DFT results

With r²SCAN+rVV10, we obtain for a freestanding (101)-oriented ZrO₂ thin film 8 cation layers thick, cut from the ferroelectric orthorhombic Pca2_1 phase (c-axis polarization, 3 H₂O added to each side of the slab, in-plane cell area 37 Å²) (remark: not checked against measurements; it may have no barrier to the lower form; only metastable) a mean bond length of OH bound to 3 cations (at the polarization's positive face) of 2.30 Å, a mean Bader charge of OH bound to 3 cations (at the polarization's positive face) of -0.70 e, a mean bond length of H2O bound to 1 cation (at the polarization's positive face) of 2.22 Å and a mean Bader charge of H2O bound to 1 cation (at the polarization's positive face) of -0.02 e.